Relaxed structures from a DFT study of CoAl (Pm-3m); in compression along [111]

They can include metastable forms, forms that only their symmetry keeps from distorting, and reference structures, such as a clean host or a free molecule. Many lattices were held, and may come from another functional.

The crystal (CoAl), relaxed in r2SCAN with its compressive strain held at 0.8% and its other strains free:
{"group": "R-3m", "cell": {"a": 3.993, "c": 4.845}, "sites": [["Al", "3b", 0, 0, 0.5], ["Co", "3a", 0, 0, 0]]}

The crystal (CoAl), relaxed in r2SCAN with its compressive strain held at 2% and its other strains free:
{"group": "R-3m", "cell": {"a": 4.002, "c": 4.786}, "sites": [["Al", "3b", 0, 0, 0.5], ["Co", "3a", 0, 0, 0]]}

The crystal (CoAl), relaxed in r2SCAN with its compressive strain held at 4% and its other strains free:
{"group": "R-3m", "cell": {"a": 4.015, "c": 4.689}, "sites": [["Al", "3b", 0, 0, 0.5], ["Co", "3a", 0, 0, 0]]}

The crystal (CoAl), relaxed in r2SCAN with its compressive strain held at 6% and its other strains free:
{"group": "R-3m", "cell": {"a": 4.03, "c": 4.591}, "sites": [["Al", "3b", 0, 0, 0.5], ["Co", "3a", 0, 0, 0]]}

The crystal (CoAl), relaxed in r2SCAN with its compressive strain held at 8% and its other strains free:
{"group": "R-3m", "cell": {"a": 4.045, "c": 4.493}, "sites": [["Al", "3b", 0, 0, 0.5], ["Co", "3a", 0, 0, 0]]}

The crystal (CoAl), relaxed in r2SCAN with its compressive strain held at 10% and its other strains free:
{"group": "R-3m", "cell": {"a": 4.06, "c": 4.396}, "sites": [["Al", "3b", 0, 0, 0.5], ["Co", "3a", 0, 0, 0]]}

The crystal (CoAl), relaxed in r2SCAN with its compressive strain held at 12% and its other strains free:
{"group": "R-3m", "cell": {"a": 4.075, "c": 4.298}, "sites": [["Al", "3b", 0, 0, 0.5], ["Co", "3a", 0, 0, 0]]}

The crystal (CoAl), relaxed in r2SCAN with its compressive strain held at 14% and its other strains free:
{"group": "R-3m", "cell": {"a": 4.09, "c": 4.2}, "sites": [["Al", "3b", 0, 0, 0.5], ["Co", "3a", 0, 0, 0]]}

The crystal (CoAl), relaxed in r2SCAN with its compressive strain held at 16% and its other strains free:
{"group": "R-3m", "cell": {"a": 4.107, "c": 4.103}, "sites": [["Al", "3b", 0, 0, 0.5], ["Co", "3a", 0, 0, 0]]}

The crystal (CoAl), relaxed in r2SCAN with its compressive strain held at 18% and its other strains free:
{"group": "R-3m", "cell": {"a": 4.125, "c": 4.005}, "sites": [["Al", "3b", 0, 0, 0.5], ["Co", "3a", 0, 0, 0]]}

The crystal (CoAl), relaxed in r2SCAN with its compressive strain held at 20% and its other strains free:
{"group": "R-3m", "cell": {"a": 4.144, "c": 3.907}, "sites": [["Al", "3b", 0, 0, 0.5], ["Co", "3a", 0, 0, 0]]}

The crystal (CoAl), relaxed in r2SCAN with its compressive strain held at 22% and its other strains free:
{"group": "R-3m", "cell": {"a": 4.164, "c": 3.81}, "sites": [["Al", "3b", 0, 0, 0.5], ["Co", "3a", 0, 0, 0]]}

The crystal (CoAl), relaxed in r2SCAN with its compressive strain held at 24% and its other strains free:
{"group": "R-3m", "cell": {"a": 4.188, "c": 3.712}, "sites": [["Al", "3b", 0, 0, 0.5], ["Co", "3a", 0, 0, 0]]}

The crystal (CoAl), relaxed in r2SCAN with its compressive strain held at 26% and its other strains free:
{"group": "R-3m", "cell": {"a": 4.218, "c": 3.614}, "sites": [["Al", "3b", 0, 0, 0.5], ["Co", "3a", 0, 0, 0]]}

The crystal (CoAl), relaxed in r2SCAN with its compressive strain held at 28% and its other strains free:
{"group": "R-3m", "cell": {"a": 4.249, "c": 3.516}, "sites": [["Al", "3b", 0, 0, 0.5], ["Co", "3a", 0, 0, 0]]}

The crystal (CoAl), relaxed in r2SCAN with its compressive strain held at 30% and its other strains free:
{"group": "R-3m", "cell": {"a": 4.276, "c": 3.419}, "sites": [["Al", "3b", 0, 0, 0.5], ["Co", "3a", 0, 0, 0]]}

The crystal (CoAl), relaxed in PBEsol with its compressive strain held at 0.8% and its other strains free:
{"group": "R-3m", "cell": {"a": 4.0, "c": 4.852}, "sites": [["Al", "3b", 0, 0, 0.5], ["Co", "3a", 0, 0, 0]]}

The crystal (CoAl), relaxed in PBEsol with its compressive strain held at 2% and its other strains free:
{"group": "R-3m", "cell": {"a": 4.009, "c": 4.794}, "sites": [["Al", "3b", 0, 0, 0.5], ["Co", "3a", 0, 0, 0]]}

The crystal (CoAl), relaxed in PBEsol with its compressive strain held at 4% and its other strains free:
{"group": "R-3m", "cell": {"a": 4.024, "c": 4.696}, "sites": [["Al", "3b", 0, 0, 0.5], ["Co", "3a", 0, 0, 0]]}

The crystal (CoAl), relaxed in PBEsol with its compressive strain held at 6% and its other strains free:
{"group": "R-3m", "cell": {"a": 4.039, "c": 4.598}, "sites": [["Al", "3b", 0, 0, 0.5], ["Co", "3a", 0, 0, 0]]}

The crystal (CoAl), relaxed in PBEsol with its compressive strain held at 8% and its other strains free:
{"group": "R-3m", "cell": {"a": 4.055, "c": 4.5}, "sites": [["Al", "3b", 0, 0, 0.5], ["Co", "3a", 0, 0, 0]]}

The crystal (CoAl), relaxed in PBEsol with its compressive strain held at 10% and its other strains free:
{"group": "R-3m", "cell": {"a": 4.07, "c": 4.402}, "sites": [["Al", "3b", 0, 0, 0.5], ["Co", "3a", 0, 0, 0]]}

The crystal (CoAl), relaxed in PBEsol with its compressive strain held at 12% and its other strains free:
{"group": "R-3m", "cell": {"a": 4.085, "c": 4.304}, "sites": [["Al", "3b", 0, 0, 0.5], ["Co", "3a", 0, 0, 0]]}

The crystal (CoAl), relaxed in PBEsol with its compressive strain held at 14% and its other strains free:
{"group": "R-3m", "cell": {"a": 4.102, "c": 4.207}, "sites": [["Al", "3b", 0, 0, 0.5], ["Co", "3a", 0, 0, 0]]}

The crystal (CoAl), relaxed in PBEsol with its compressive strain held at 16% and its other strains free:
{"group": "R-3m", "cell": {"a": 4.119, "c": 4.109}, "sites": [["Al", "3b", 0, 0, 0.5], ["Co", "3a", 0, 0, 0]]}

The crystal (CoAl), relaxed in PBEsol with its compressive strain held at 18% and its other strains free:
{"group": "R-3m", "cell": {"a": 4.138, "c": 4.011}, "sites": [["Al", "3b", 0, 0, 0.5], ["Co", "3a", 0, 0, 0]]}

The crystal (CoAl), relaxed in PBEsol with its compressive strain held at 20% and its other strains free:
{"group": "R-3m", "cell": {"a": 4.156, "c": 3.913}, "sites": [["Al", "3b", 0, 0, 0.5], ["Co", "3a", 0, 0, 0]]}

The crystal (CoAl), relaxed in PBEsol with its compressive strain held at 22% and its other strains free:
{"group": "R-3m", "cell": {"a": 4.176, "c": 3.815}, "sites": [["Al", "3b", 0, 0, 0.5], ["Co", "3a", 0, 0, 0]]}

The crystal (CoAl), relaxed in PBEsol with its compressive strain held at 24% and its other strains free:
{"group": "R-3m", "cell": {"a": 4.203, "c": 3.717}, "sites": [["Al", "3b", 0, 0, 0.5], ["Co", "3a", 0, 0, 0]]}

The crystal (CoAl), relaxed in PBEsol with its compressive strain held at 26% and its other strains free:
{"group": "R-3m", "cell": {"a": 4.23, "c": 3.62}, "sites": [["Al", "3b", 0, 0, 0.5], ["Co", "3a", 0, 0, 0]]}

The crystal (CoAl), relaxed in PBEsol with its compressive strain held at 28% and its other strains free:
{"group": "R-3m", "cell": {"a": 4.259, "c": 3.522}, "sites": [["Al", "3b", 0, 0, 0.5], ["Co", "3a", 0, 0, 0]]}

The crystal (CoAl), relaxed in PBEsol with its compressive strain held at 30% and its other strains free:
{"group": "R-3m", "cell": {"a": 4.285, "c": 3.424}, "sites": [["Al", "3b", 0, 0, 0.5], ["Co", "3a", 0, 0, 0]]}

The crystal (CoAl), relaxed in RPBE with its compressive strain held at 0.8% and its other strains free:
{"group": "R-3m", "cell": {"a": 4.069, "c": 4.937}, "sites": [["Al", "3b", 0, 0, 0.5], ["Co", "3a", 0, 0, 0]]}

The crystal (CoAl), relaxed in RPBE with its compressive strain held at 2% and its other strains free:
{"group": "R-3m", "cell": {"a": 4.079, "c": 4.877}, "sites": [["Al", "3b", 0, 0, 0.5], ["Co", "3a", 0, 0, 0]]}

The crystal (CoAl), relaxed in RPBE with its compressive strain held at 4% and its other strains free:
{"group": "R-3m", "cell": {"a": 4.092, "c": 4.777}, "sites": [["Al", "3b", 0, 0, 0.5], ["Co", "3a", 0, 0, 0]]}

The crystal (CoAl), relaxed in RPBE with its compressive strain held at 6% and its other strains free:
{"group": "R-3m", "cell": {"a": 4.108, "c": 4.678}, "sites": [["Al", "3b", 0, 0, 0.5], ["Co", "3a", 0, 0, 0]]}

The crystal (CoAl), relaxed in RPBE with its compressive strain held at 8% and its other strains free:
{"group": "R-3m", "cell": {"a": 4.123, "c": 4.578}, "sites": [["Al", "3b", 0, 0, 0.5], ["Co", "3a", 0, 0, 0]]}

The crystal (CoAl), relaxed in RPBE with its compressive strain held at 10% and its other strains free:
{"group": "R-3m", "cell": {"a": 4.138, "c": 4.479}, "sites": [["Al", "3b", 0, 0, 0.5], ["Co", "3a", 0, 0, 0]]}

The crystal (CoAl), relaxed in RPBE with its compressive strain held at 12% and its other strains free:
{"group": "R-3m", "cell": {"a": 4.154, "c": 4.379}, "sites": [["Al", "3b", 0, 0, 0.5], ["Co", "3a", 0, 0, 0]]}

The crystal (CoAl), relaxed in RPBE with its compressive strain held at 14% and its other strains free:
{"group": "R-3m", "cell": {"a": 4.17, "c": 4.28}, "sites": [["Al", "3b", 0, 0, 0.5], ["Co", "3a", 0, 0, 0]]}

The crystal (CoAl), relaxed in RPBE with its compressive strain held at 16% and its other strains free:
{"group": "R-3m", "cell": {"a": 4.187, "c": 4.18}, "sites": [["Al", "3b", 0, 0, 0.5], ["Co", "3a", 0, 0, 0]]}

The crystal (CoAl), relaxed in RPBE with its compressive strain held at 18% and its other strains free:
{"group": "R-3m", "cell": {"a": 4.205, "c": 4.081}, "sites": [["Al", "3b", 0, 0, 0.5], ["Co", "3a", 0, 0, 0]]}

The crystal (CoAl), relaxed in RPBE with its compressive strain held at 20% and its other strains free:
{"group": "R-3m", "cell": {"a": 4.224, "c": 3.981}, "sites": [["Al", "3b", 0, 0, 0.5], ["Co", "3a", 0, 0, 0]]}

The crystal (CoAl), relaxed in RPBE with its compressive strain held at 22% and its other strains free:
{"group": "R-3m", "cell": {"a": 4.243, "c": 3.882}, "sites": [["Al", "3b", 0, 0, 0.5], ["Co", "3a", 0, 0, 0]]}

The crystal (CoAl), relaxed in RPBE with its compressive strain held at 24% and its other strains free:
{"group": "R-3m", "cell": {"a": 4.269, "c": 3.782}, "sites": [["Al", "3b", 0, 0, 0.5], ["Co", "3a", 0, 0, 0]]}

The crystal (CoAl), relaxed in RPBE with its compressive strain held at 26% and its other strains free:
{"group": "R-3m", "cell": {"a": 4.297, "c": 3.683}, "sites": [["Al", "3b", 0, 0, 0.5], ["Co", "3a", 0, 0, 0]]}

The crystal (CoAl), relaxed in RPBE with its compressive strain held at 28% and its other strains free:
{"group": "R-3m", "cell": {"a": 4.327, "c": 3.583}, "sites": [["Al", "3b", 0, 0, 0.5], ["Co", "3a", 0, 0, 0]]}

The crystal (CoAl), relaxed in RPBE with its compressive strain held at 30% and its other strains free:
{"group": "R-3m", "cell": {"a": 4.353, "c": 3.484}, "sites": [["Al", "3b", 0, 0, 0.5], ["Co", "3a", 0, 0, 0]]}
